r2SCAN+rVV10 run on MoS₈Ta₃ (R3m) finished: mass per unit volume = 6.47 g/cm³, atomisation energy per atom = 5.78 eV atom⁻¹, density of states at the Fermi energy = 0.322 per eV per atom
r2SCAN run on AsSc₄Te₃ (Cmmm) finished: mass per unit volume = 5.44 g/cm³, signed distance to the hull of all other phases (positive above) = 49 meV atom⁻¹, atomisation energy per atom = 4.62 eV atom⁻¹, density of states at the Fermi energy = 0.54 per eV per atom
r2SCAN+rVV10 run on wurtzite-derived CdGeN₂ finished: mass per unit volume = 6.80 g/cm³, signed distance to the hull of all other phases (positive above) = -26 meV atom⁻¹, atomisation energy per atom = 3.91 eV atom⁻¹
r2SCAN run on NOTi₄ (Cmmm) finished: mass per unit volume = 5.01 g/cm³, signed distance to the hull of all other phases (positive above) = 21 meV atom⁻¹, atomisation energy per atom = 6.10 eV atom⁻¹, density of states at the Fermi energy = 0.46 per eV per atom
r2SCAN run on tetragonal AgInSe₂ finished: mass per unit volume = 5.63 g/cm³, signed distance to the hull of all other phases (positive above) = -34 meV atom⁻¹, atomisation energy per atom = 3.12 eV atom⁻¹ [expt.: density = 5.81 g/cm³ (chalcopyrite, X-ray), cohesive energy = 3.122 eV per atom (heat of atomization)]
PBEsol run on Cu₄KSb₂ (R3̄m) finished: mass per unit volume = 6.31 g/cm³, signed distance to the hull of all other phases (positive above) = 5 meV atom⁻¹, density of states at the Fermi energy = 0.26 per eV per atom
r2SCAN+rVV10 run on alpha-CoV2O6 (C2/m) finished: mass per unit volume = 4.42 g/cm³, signed distance to the hull of all other phases (positive above) = 8 meV atom⁻¹, atomisation energy per atom = 5.83 eV atom⁻¹
r2SCAN run on Er7PtS5 (Cmcm) finished: mass per unit volume = 9.06 g/cm³, signed distance to the hull of all other phases (positive above) = 2 meV atom⁻¹, density of states at the Fermi energy = 0.40 per eV per atom
r2SCAN run on ordered Sr₀.₅Ca₀.₅Sn (Pmma) finished: mass per unit volume = 4.63 g/cm³, signed distance to the hull of all other phases (positive above) = 16 meV atom⁻¹, atomisation energy per atom = 3.36 eV atom⁻¹, density of states at the Fermi energy = 0.41 per eV per atom
r2SCAN run on NdAuIn (P-62m) finished: mass per unit volume = 10.38 g/cm³, signed distance to the hull of all other phases (positive above) = -64 meV atom⁻¹, density of states at the Fermi energy = 0.44 per eV per atom
r2SCAN run on BeS₂Zn (R3m) finished: mass per unit volume = 3.38 g/cm³, signed distance to the hull of all other phases (positive above) = 50 meV atom⁻¹, atomisation energy per atom = 3.83 eV atom⁻¹
r2SCAN run on HgCd4S5 (P63mc), no spin finished: mass per unit volume = 5.27 g/cm³, atomisation energy per atom = 2.64 eV atom⁻¹ [expt.: HgCd4S5 (phase not stated): density = 5.492 g/cm³ (orthorhombic, calculated from X-ray cell)]
r2SCAN run on NiRh₃ (I4/mmm) finished: mass per unit volume = 11.67 g/cm³, signed distance to the hull of all other phases (positive above) = 17 meV atom⁻¹, atomisation energy per atom = 5.21 eV atom⁻¹, density of states at the Fermi energy = 1.05 per eV per atom
r2SCAN+rVV10 run on Pt₃Se₈Ta₂ (Pbam) finished: mass per unit volume = 9.01 g/cm³, signed distance to the hull of all other phases (positive above) = -41 meV atom⁻¹, atomisation energy per atom = 5.07 eV atom⁻¹
r2SCAN run on Ba₅Pd₆ (Cmmm) finished: mass per unit volume = 6.83 g/cm³, signed distance to the hull of all other phases (positive above) = 38 meV atom⁻¹, atomisation energy per atom = 3.73 eV atom⁻¹, density of states at the Fermi energy = 0.17 per eV per atom
r2SCAN+rVV10 run on pyrochlore Y2Ti2O7 (Fd-3m) finished: mass per unit volume = 5.01 g/cm³, signed distance to the hull of all other phases (positive above) = 9 meV atom⁻¹, atomisation energy per atom = 7.21 eV atom⁻¹ [expt.: density = 5.03 g/cm³ (pyrochlore, directly measured density)]
r2SCAN run on Ca₂₆F₅₄Mn (Fm3̄m) finished: mass per unit volume = 3.27 g/cm³, signed distance to the hull of all other phases (positive above) = 3 meV atom⁻¹, atomisation energy per atom = 5.47 eV atom⁻¹
r2SCAN run on Cu₃Mg (P6₃/mmc) finished: mass per unit volume = 6.47 g/cm³, signed distance to the hull of all other phases (positive above) = 32 meV atom⁻¹, atomisation energy per atom = 3.41 eV atom⁻¹, density of states at the Fermi energy = 0.33 per eV per atom
r2SCAN+rVV10 run on Cd₁₂NiTe₁₆Zn₃ (Fmm2) finished: mass per unit volume = 5.79 g/cm³, signed distance to the hull of all other phases (positive above) = 32 meV atom⁻¹, atomisation energy per atom = 2.53 eV atom⁻¹
r2SCAN+rVV10 run on ordered Mg₀.₂Cd₀.₈Se (I4̄) finished: mass per unit volume = 5.17 g/cm³, signed distance to the hull of all other phases (positive above) = 6 meV atom⁻¹, atomisation energy per atom = 2.93 eV atom⁻¹
r2SCAN run on F₅SrTb (C2/c) finished: mass per unit volume = 5.92 g/cm³, signed distance to the hull of all other phases (positive above) = 20 meV atom⁻¹
r2SCAN run on B₃MnV (Cmcm) finished: mass per unit volume = 5.55 g/cm³, atomisation energy per atom = 5.82 eV atom⁻¹, density of states at the Fermi energy = 0.237 per eV per atom
r2SCAN run on Au₂InTh₂ (P4/mbm) finished: mass per unit volume = 12.58 g/cm³, signed distance to the hull of all other phases (positive above) = -18 meV atom⁻¹, atomisation energy per atom = 4.95 eV atom⁻¹, density of states at the Fermi energy = 0.70 per eV per atom
r2SCAN+D4 run on AsSb₃Te₃ (R3̄m) finished: mass per unit volume = 6.35 g/cm³, signed distance to the hull of all other phases (positive above) = 23 meV atom⁻¹, density of states at the Fermi energy = 0.04 per eV per atom
r2SCAN run on GeO₆Te₂ (P2₁/c) finished: mass per unit volume = 5.10 g/cm³, signed distance to the hull of all other phases (positive above) = -13 meV atom⁻¹, atomisation energy per atom = 4.15 eV atom⁻¹
r2SCAN run on LuRhO3 (Pnma) finished: mass per unit volume = 9.79 g/cm³, signed distance to the hull of all other phases (positive above) = -32 meV atom⁻¹, atomisation energy per atom = 6.07 eV atom⁻¹
r2SCAN+rVV10 run on AgCs₂Pd₂ (R3̄m) finished: mass per unit volume = 4.85 g/cm³, signed distance to the hull of all other phases (positive above) = 12 meV atom⁻¹, atomisation energy per atom = 2.75 eV atom⁻¹, density of states at the Fermi energy = 0.43 per eV per atom
r2SCAN run on Cu3Au-type HfIr₃ finished: mass per unit volume = 20.52 g/cm³, signed distance to the hull of all other phases (positive above) = -132 meV atom⁻¹, atomisation energy per atom = 7.80 eV atom⁻¹, density of states at the Fermi energy = 0.65 per eV per atom
PBEsol run on Co₂CuGeSn (Pmma) finished: mass per unit volume = 9.06 g/cm³, signed distance to the hull of all other phases (positive above) = 39 meV atom⁻¹, density of states at the Fermi energy = 0.61 per eV per atom
r2SCAN+U run on Mn₂O₄Si olivine finished: mass per unit volume = 4.12 g/cm³, signed distance to the hull of all other phases (positive above) = -30 meV atom⁻¹ [expt.: density = 4.25 g/cm³ (tephroite (olivine))]
r2SCAN run on CZnZr₃ (Pm3̄m) finished: mass per unit volume = 6.37 g/cm³, signed distance to the hull of all other phases (positive above) = 100 meV atom⁻¹, atomisation energy per atom = 5.73 eV atom⁻¹, density of states at the Fermi energy = 0.47 per eV per atom
r2SCAN run on Ga₂NdNi (Cmmm) finished: mass per unit volume = 7.53 g/cm³, signed distance to the hull of all other phases (positive above) = -20 meV atom⁻¹, density of states at the Fermi energy = 0.56 per eV per atom